First-principles data

With r2SCAN on r2SCAN+rVV10 geometries, we obtain for a surface O atom (bonded to H and Si; donating an H bond to O; 3.2 Å below the surface's top heavy atom; one of 2 alike) of amorphous SiO2 with 2.1 OSiMe3 and 2.1 OH per nm² (remark: one small patch, and a learned potential made the glass; the surface is metastable, as it has a lower form) a Bader atomic charge q(O) in the electronic ground state of -1.50 e, a Bader charge of O with the core hole (hole charge included) of -0.85 e and a difference between the highest and lowest initial-state O 1s shifts of like atoms of 0.30 eV.

With r²SCAN, we obtain for Hf on In's site next to interstitial O in InGaZnO4 (P2/m) (Ga and Zn ordered in rows, charge -1, on the O site with 1 Zn at 1.98 Å and 3 In at 2.15 to 2.17 Å and the In site with 6 O at 2.15 to 2.21 Å) a 2-atom average of the O net atomic charge (Bader) at 1.3 Å from the defect center of -1.27 e, a net Bader charge of one zinc atom located 2.0 Å from the centre of the defect of 1.36 e, a 2-atom average of the In net atomic charge (Bader) at 2.6 Å from the defect center of 1.90 e, a net Bader charge of one oxygen atom located 2.6 Å from the centre of the defect of -1.32 e, a 2-atom average of the O net atomic charge (Bader) at 2.7 Å from the defect center of -1.31 e and a 2-atom average of the O net atomic charge (Bader) at 2.8 Å from the defect center of -1.32 e.

Calculations on a pair made of substitutional gallium on the zirconium site and an oxygen monovacancy (Ga(Zr)–V(O)) in monoclinic O2Zr (P21/c, monoclinic) (charge state +1, at the O site coordinated by 3 Zr at 2.05–2.16 Å) with r²SCAN yield a net Bader charge of one oxygen atom located 3.9 Å from the centre of the defect of -1.36 e, a 2-atom average of the Zr net atomic charge (Bader) at 4.0 Å from the defect center of 2.67 e, a net Bader charge of one oxygen atom located 4.1 Å from the centre of the defect of -1.33 e and a net Bader charge of one oxygen atom located 4.9 Å from the centre of the defect of -1.35 e.

Calculations on an O atom (bonded to 2 Hf at 2.02 to 2.04 Å and 1 La at 2.45 Å; bonded to the added La; 4.9 Å into the monoclinic HfO2(001) from the electrode's outer plane) at La on Hf's site (2.8 Å into the monoclinic HfO2(001) from the electrode's outer plane) in a stack of Ti3AlC(001)/monoclinic HfO2(001)/Ti3AlC(001) with r²SCAN (remark: one small model of the interface; the stack's own moments are left out) yield a net atomic charge of O from Bader analysis of the ground state of -1.33 e and an occupancy gain of the atom carrying the core hole (states within about ±1 eV of E_F) of 0.00.

Calculations on an O atom (bonded to C and Al; accepting 2 H bonds from O) of intact adsorbed AlMe2(OiPr) on hydroxylated α-Al2O3(0001), with 15.3 bridging OH per nm² (coverage 0.73 per nm²) with r2SCAN on r2SCAN+rVV10 geometries yield a Bader atomic charge q(O) in the electronic ground state of -1.37 e, a Bader charge of O with the core hole (hole charge included) of -0.79 e and an adsorbate's uptake of Bader electrons in response to core ionisation (overstates the charge transfer) of 0.12.

Calculations on a surface O atom (bonded to H and 2 Hf; donating an H bond to Cl; 0.1 Å above the adsorbate-free surface's top heavy atom) beside reacted HCl (split into Cl (on Hf) and H (on O)) on clean (001)-oriented monoclinic HfO2 surface (surface coverage 0.95 nm⁻²) with r2SCAN on r2SCAN+rVV10 geometries (remark: the surface is metastable, as it has a lower form; other products may be lower) yield a Bader atomic charge q(O) in the electronic ground state of -1.32 e and a Bader charge of O with the core hole (hole charge included) of -0.83 e.

Calculations on substitutional fluorine on the oxygen site (F(O)) in rutile O2Ti (P42/mnm, tetragonal) (charge +1, atom: O with 3 Ti at 1.82 to 2.02 Å, 3.9 Å from the defect) with r²SCAN yield a ground-state q_Bader(O) of -1.14 e and a Bader charge difference Δq of O (defective minus pristine crystal) of 0.03 e.

Calculations on a surface O atom (bonded to H and 3 Mg, and to Mg of the adsorbate; 0.1 Å above the adsorbate-free surface's top heavy atom; one of 2 alike) beside the adsorbed product of the step O-H* + MgCp2 → O-Mg(C5H5)* + CpH on (111) facet of MgO, hydroxylated to 13.1 bridging OH per nm² (surface coverage 1.09 nm⁻²) with r2SCAN on r2SCAN+rVV10 geometries (remark: the product may have lower forms) yield a Bader atomic charge q(O) in the electronic ground state of -1.47 e and a Bader charge of O with the core hole (hole charge included) of -0.96 e.

With r²SCAN, we obtain for a pair made of substitutional oxygen on the nitrogen site and a silicon monovacancy (O(N)–V(Si)) in beta-N4Si3 (charge -3, on the N site with 3 Si at 1.73 Å, atom: O with 2 Si at 1.62 to 1.63 Å, part of the defect) a ground-state q_Bader(O) of -1.62 e.

With r2SCAN on r2SCAN+rVV10 geometries, we obtain for an O atom (in ClMoO2; bonded to Mo, and to 3 Mo of the surface; one of 2 alike) of reacted MoO2Cl2 (split into ClMo (on Mo), 2 × O (on Mo) and Cl (on Mo)) on bare Mo(110) (coverage 0.89 per nm²) (remark: other products may be lower) a Bader atomic charge q(O) in the electronic ground state of -1.13 e, a Bader charge of O with the core hole (hole charge included) of -0.78 e, an adsorbate's uptake of Bader electrons in response to core ionisation (overstates the charge transfer) of 0.75 and a difference between the highest and lowest initial-state O 1s shifts of like atoms of 0.11 eV.

With r2SCAN on r2SCAN+rVV10 geometries, we obtain for an O atom (bonded to H and C, and to Si of the surface) of intact adsorbed iPrOH on pristine p(2×2)-reconstructed Si(100) with buckled dimers (surface coverage 0.85 nm⁻²) a Bader atomic charge q(O) in the electronic ground state of -1.30 e, a Bader charge of O with the core hole (hole charge included) of -0.87 e and an adsorbate's uptake of Bader electrons in response to core ionisation (overstates the charge transfer) of 0.23.

Calculations on a surface O atom (bonded to 2 Ir, and to B of the adsorbate; 0.3 Å above the adsorbate-free surface's top heavy atom) beside intact adsorbed BF3 on Ir(111), with a quarter layer of O in fcc hollows (2×2) (coverage 0.98 per nm²) with r2SCAN on r2SCAN+rVV10 geometries (remark: a bond of the surface opens) yield a Bader atomic charge q(O) in the electronic ground state of -1.11 e and a Bader charge of O with the core hole (hole charge included) of -0.79 e.